Computed values

crystal; space group; system; functional; remark; result
reaction [AlF(H₂O)₅]²⁺(aq) + F⁻(aq) ⇌ [AlF₂(H₂O)₄]⁺(aq) + H₂O; -; -; PBE0-D3(BJ)/SMD//B3LYP-D4 with 12 explicit outer waters; "the same calculation in ωB97M-V/SMD missed its lab check; the method's mean absolute error on like measurements is 2.2 log units"; log stability constant (log₁₀ K) at 25 °C 5.2
bare CoSi2(111), ending in a Si-Co-Si trilayer; -; Cl atom (bonded to In) of intact adsorbed InCl3, coverage 0.91 per nm²; r²SCAN on r²SCAN+rVV10 geometries; at best metastable, as a reacted form is lower; Bader charge on Cl in the ground state -0.55 e
gas-phase dissociative ionization e⁻ + InH(OMe)2 → InH(OMe)⁺ + OCH3 + 2 e⁻; -; -; B2GP-PLYP-D3(BJ)//ωB97X-D3(BJ); not checked against measurements; thermodynamic threshold (T = 0 K) 10.08 eV
non-crystalline In–Ga–Zn oxide with [In]:[Ga]:[Zn] = 1:2:1; -; "Ga atom (bonded to 5 O; to 4 O without the defect; 2.45 Å from the defect) at interstitial H (charge +1; as a hydroxyl; nearest metals Ga at 2.4 Å, Ga at 2.4 Å, Ga at 2.7 Å, Ga at 2.8 Å and Ga at 3.2 Å)"; r²SCAN; "not checked against measurements; a learned potential made the glass; includes a lasting rearrangement of the glass; without the cell's charged background, about 0.2 eV higher per unit of positive charge; with the core hole its sign may differ"; "initial-state Ga 1s core-level shift (CLS) from the mean Ga binding energy in the defect-free film -0.16 eV; initial-state contribution to the Ga 1s binding energy shift, referenced to the same atom with no defect present 0.01 eV"
CaAu5; F-43m; r2SCAN structure; HSE; -; resistivity–mean free path product, constant-λ approximation 19.7 ×10⁻¹⁶ Ω m²
2H-MoSe₂ (P63/mmc) substitutionally doped with arsenic to 6.7×10²⁰ cm⁻³ (2.08% of the selenium sites); -; periodically doped bulk layered solid, neutral dopants, cell held at the pristine r2SCAN+rVV10 size and shape, no spin-orbit interaction; HSE06 on r²SCAN+rVV10 geometries; this method missed its lab check; "optical mass m_opt of the pristine host in the rigid-band approximation (RBA) at equivalent hole doping 0.911 m_e; ħω_p (unscreened, undoped host in the RBA, equal hole density) 1.01 eV"
Rh; #225; random distribution of interstitial boron, N_defects/N_sites = 12.0/100, static ions, directional average; PBEsol + Kubo-Greenwood; not checked against measurements; "ρ_0 16.2 μΩ cm; residual resistivity per unit defect concentration 1.3 μΩ cm per % of sites"
θ-Al₂O₃; #12; pair made of an oxygen vacancy and an aluminum vacancy, charge +2, spin 3/2, on the Al site with 4 O at a mean 1.77 Å and the O site with 3 Al at a mean 1.83 Å, about Cs symmetry, nucleus: O with 2 Al at 1.90 to 1.91 Å, with the most spin; HSE; the ground state is unsure; "isotropic hyperfine parameter a for ¹⁷O -15.5 MHz; ¹⁷O axial hyperfine parameter b with A∥ = a + 2b -44.4 MHz; electric quadrupole interaction constant eQV_zz/h of O-17 -15.7 MHz; EFG asymmetry parameter η 0.21; N↑ − N↓ in the atom's Voronoi cell 0.919 electrons; atomic s spin population ρ_s (PAW sphere) 0.013 electrons"
bare NiAl(110); -; "Cr atom (in C5CrO5; bonded to 5 C and O) of reacted Cr(CO)6 (split into C5CrO5 (on Al and Ni) and CO (on Ni)), coverage 1.08 per nm²"; PBEsol ΔSCF on r²SCAN+rVV10 geometries; "not checked against measurements; other products may be lower; less sure for a transition metal in a compound"; Cr 2p3/2 binding energy shift relative to Cr bonded to 6 C in gas-phase Cr(CO)₆, with the work function of the adsorbate-free surface added -2.71 eV
Mo(110) with half a monolayer of O adsorbed at three-fold hollows in a (2×1) pattern; -; O atom (bonded to C, and to 2 Mo of the surface) of intact adsorbed acetone, areal coverage of 0.89 per square nanometer; r²SCAN on r²SCAN+rVV10 geometries; -; "Bader charge on O in the ground state -1.24 e; O Bader charge (core-hole state, incl. hole charge) -0.80 e; Bader electrons gained by the adsorbate upon core-hole creation (overestimates the charge transfer) 0.81"
(110) surface of silicon with every outermost atom terminated by a single hydrogen atom; -; etch step (*Si)(*SiH)2SiH + HCl(g) → (*Si)(*SiH)SiHCl + *SiH2 (HCl breaking the Si-Si chain bond), lateral cell size: 1.25 nm²; RPBE//r²SCAN+rVV10; r2SCAN+rVV10 missed its lab check on barriers; "E_a (from the adsorbed state) 1.89 eV; saddle-point energy relative to the separated-reactant asymptote 1.93 eV; reverse barrier 1.22 eV; effective activation energy E_a,eff (greatest rise from any state to any later state) 1.93 eV"
non-crystalline In–Ga–Zn oxide with [In]:[Ga]:[Zn] = 2:1:2; -; Ga atom (bonded to 4 O at 1.82 to 1.87 Å), non-defective cell, melt-quench realization 1; HSE06 on r²SCAN geometries; "such values missed their lab check; a learned potential made the glass"; C_Q(⁷¹Ga) 11.5 MHz
amorphous InGaZnO4 of low density (5.53 g/cm³); -; In atom (bonded to 6 O at 2.10 to 2.40 Å), defect-free, quenched sample 3; r²SCAN with semicore states; "such values missed their lab check, which had only other elements; a learned potential made the glass"; ¹¹⁵In NQCC (C_Q) 193 MHz
In_Ta defect 4.0 Å beneath the Al-terminated (110) surface of Al₃Ta; -; -; rev-vdW-DF2; -; "height of the indium atom over the uppermost atoms of the pristine surface -3.25 Å; In offset from the lattice site 0.72 Å; distance between In and the closest Al atom 2.77 Å; distance between In and the closest Ta atom 3.34 Å; net Bader charge of In -0.73 e; max. host atom displacement 0.66 Å"
amorphous WO3 with 4.1 OH per nm² (a model of tungsten's native oxide); -; MoOCl4 adsorbed, 1.46 nm² cell; transition-state theory on optB88-vdW//r²SCAN+rVV10; "not checked against measurements; one patch of a glass that a learned potential made"; "k_B T² d ln k_des/dT for molecular desorption at 250 °C 0.91 eV; log10 of the molecular desorption rate constant in s⁻¹ at 150 °C 6.2; log10 of the molecular desorption rate constant in s⁻¹ at 250 °C 8.3; log10 of the molecular desorption rate constant in s⁻¹ at 350 °C 9.7; log10 of the molecular desorption rate constant in s⁻¹ at 450 °C 10.6"
amorphous In-Ga-Zn oxide (In:Ga:Zn = 3:1:1); -; "O atom (bonded to 2 In and 2 Zn; to 1 In and 2 Zn without the defect; 3.28 Å from the defect) at an O vacancy (charge +2; the missing O was bonded to 4 In; nearest metals In at 2.3 Å, In at 2.4 Å, In at 2.5 Å, In at 2.6 Å and In at 3.6 Å)"; HSE06 on r²SCAN geometries; "such values missed their lab check; a learned potential made the glass; the sign means little, as η is near 1"; ¹⁷O QCC (C_Q) 3.12 MHz
the reaction Ni(dmap)2* → Ni(CH3N(CH3)CHCH(CH3)O)(dmap)* + H* on Si-terminated NiSi2(111); -; dmap: 1-dimethylamino-2-propoxide; RPBE//rev-vdW-DF2; -; "forward activation barrier from the adsorbed reactant 2.16 eV; transition-state energy relative to the gas-phase reactant 2.22 eV"
Al(acac)Cl adsorbed on Al-terminated RuAl(100); -; acac: acetylacetonate; rev-vdW-DF2; -; "longest intra-adsorbate C-O bond length 1.50 Å; intra-adsorbate Al–Cl bond length 2.15 Å"
SiCl4 adsorbed on fluorinated bixbyite Y2O3(111), with 9.3 F per nm²; -; coverage 0.52 per nm², intact; RPBE-D3//r²SCAN+rVV10; "not checked against measurements; partly dissociated, with a bond stretched by over 18%; one of several forms of this termination"; adsorption energy (negative if bound) -1.06 eV
beta-LiSn; #141; structure optimized with r2SCAN; PBEsol + Boltzmann transport with a constant relaxation time; the same calculation in r2SCAN missed its lab check on Hall coefficients for a constant mean free path; "ordinary low-field Hall coefficient R_H for B ∥ a at 295 K (negative for electrons) 8.44 ×10⁻¹⁰ m³/C; low-field ordinary Hall coefficient R_H at 295 K for B ∥ c 2.84 ×10⁻¹⁰ m³/C; orientation-averaged normal Hall coefficient at 295 K (low field, negative for n-type conduction) 6.57 ×10⁻¹⁰ m³/C"
decomposition of chemisorbed or physisorbed AlH(CH₃)₂Cl to surface-bound AlH(CH₃)₂ and Cl on Al/Co-terminated CoAl(110); -; -; harmonic transition-state theory on rev-vdW-DF2; "this method missed its lab check on barriers; no saddle, as the path falls straight to the products; further bonds break past the saddle"; "base-10 logarithm of the forward reaction rate constant in s⁻¹ at 200 °C 13.0; base-10 logarithm of the forward reaction rate constant in s⁻¹ at 300 °C 13.0; base-10 logarithm of the forward reaction rate constant in s⁻¹ at 400 °C 12.9; common logarithm of the rate constant of the back reaction in s⁻¹ per site, at 300 °C and unit coverages 8.2"
non-crystalline In–Ga–Zn oxide with [In]:[Ga]:[Zn] = 1:1:4; -; O atom (bonded to 1 In and 3 Zn at 1.94 to 2.13 Å), non-defective cell, melt-quench realization 4; HSE06 on r²SCAN geometries; "such values missed their lab check; a learned potential made the glass"; ¹⁷O QCC (C_Q) -3.45 MHz
hydroxylated monoclinic ZrO2(-111), with 4.5 bridging OH per nm²; -; "reaction O-[C3H9Si]* + MoCl5 → O-MoCl4* + [C3H9Si]Cl at a full inhibitor layer of (dimethylamino)trimethylsilane (bound by SiMe3(NMe2) + H* → SiC3H9* + C2H7N; 3.0 per nm²), 1.33 nm² cell"; r²SCAN+rVV10; "a surface atom is drawn up, over an unknown barrier; an unconfirmed saddle; other bonds change too"; "Bader atomic charge of the O atom taking part in the reaction, at the transition state -1.03 e; Bader atomic charge of the Si atom taking part in the reaction, at the transition state 2.94 e; Bader atomic charge of the Mo atom taking part in the reaction, at the transition state 2.22 e; Bader atomic charge of the Cl atom taking part in the reaction, at the transition state -0.63 e"
fluorinated rutile TiO2(110), with 5.2 terminal F and 5.2 bridging F per nm²; -; etch step *TiF2 + HCl(g) → *TiF2-Cl + H (on 1 O) (HCl splitting its H-Cl bond), at a site where one Ti atom starts bonded to O at 1.86, O at 1.90, O at 1.90, O at 2.02, F at 1.97, F at 1.97 Å, 1.15 nm² cell; RPBE//r²SCAN+rVV10; "not checked against measurements; a surface atom is also pulled from its site; sensitive to the slab's thickness; the surface is metastable, as it has a lower form"; energy change from the separated reactants to the product 1.00 eV
amorphous Si₃N₄ (4.3 NH₂ and 4.3 NH per nm²) relative to amorphous SiO₂ (4.1 OH per nm²); -; initial uptake of bis(tert-butylimido)bis(dimethylamido)molybdenum with no inhibitor, gas-phase precursor at a pressure of 10 Pa; transition-state theory on rev-vdW-DF2//r²SCAN+rVV10 (no better than guessing on published processes); "this method missed its lab check on sticking probabilities; first steps on ideal surfaces, not a film's selectivity; one patch of a glass that a learned potential made; the slab has a lower form; this approach missed its lab check on selectivity; uptake on SiO2 may be too high"; "log10 of the uptake selectivity for Si₃N₄ over SiO₂ (ratio of rates) at 150 °C -6.9; log10 of the uptake selectivity for Si₃N₄ over SiO₂ (ratio of rates) at 250 °C -7.3; log10 of the uptake selectivity for Si₃N₄ over SiO₂ (ratio of rates) at 350 °C -7.6"
initially unpassivated ruthenium (0001) surface with hydrogen adsorbed to an areal density of 1.3 atoms/nm²; -; in-plane supercell area: 0.76 nm2; RPBE//r²SCAN+rVV10; r2SCAN+rVV10 missed its lab check on level shifts; "E_vac − E_F 4.82 eV; Φ(modified) − Φ(unmodified) 0.02 eV"
gaseous BEt; -; name: ethylboron; ωB97X-D3(BJ); -; center–ligand internuclear distance R(B–C) 1.540 Å
HCl-modified H:Si₀.₅Ge₀.₅(100)-(2×1) (0.8 added HCl/nm², originally one H per dimer atom); -; recoil ejection of GeH2 from the surface, kick along the outward normal to the group GeH2 as a whole, which has 1 Ge-Si and 1 Ge-Ge bonds to the surface and whose Ge lies 1.76 Å below the highest atom, 1.22 nm² cell at 0 K; r²SCAN; not checked against measurements; energy required to fully detach neutral GeH₂ without re-optimisation of either fragment 4.35 eV
gaseous [GeMe2]2; -; -; PBE0-D3(BJ); -; "permanent dipole moment 0.00 D; highest occupied molecular orbital (HOMO) energy -5.22 eV; calculated HOMO-LUMO energy gap 3.60 eV; ZPE 383.8 kJ mol⁻¹; entropy at 298 K and standard pressure 449 J/(mol K); harmonic ν̃ of the most intense IR band 846 1/cm"
polar orthorhombic (Pca21) HfO2 with Ce on 12.5% of the cation sites, with the dopants filling adjacent cation planes in turn, normal to the polar phase's a axis; -; stress-free, Hf28Ce4O64 cell, uniform polarization reversal with the polar and spacer layers swapping roles; LDA; not checked against measurements; "total energy change on polarization reversal with the dopant configuration frozen -0.1 meV per formula unit; half the switched polarization along c 53.0 μC cm⁻²"
polar orthorhombic (space group No. 29) HfO₂ with Si on 3.12% of cation sites and uncompensated V_O on 3.12% of the O sublattice; -; zero pressure, single Hf₃₁SiO₆₂ SQS realization, lowest switching path found with all atoms free to move independently, 32 f.u.; LDA; "not checked against measurements; the saddle is unconfirmed; a path that begins at a vacancy wasn't tried"; polarisation switching barrier 49.5 meV per formula unit
a-HfO₂/a-SiO₂ stack; -; "Si atom (bonded to 3 O at 1.69 to 1.78 Å; 1.5 Å from the defect's centre; 2.1 Å into the amorphous SiO2 from the interface) at an O vacancy (charge -1; spin moment 1 μB; 3.1 Å into the amorphous SiO2 from the interface) in a stack"; HSE06 ΔSCF; "atoms' shifts narrowly missed their lab check; one small model of the interface; the mean of any spin-split line; the frozen core made Si's shifts 12% too large in test molecules; not converged with the cell's size"; Si 2p XPS peak shift toward higher binding energy from the average position inside the amorphous SiO₂ before the defect is introduced -2.15 eV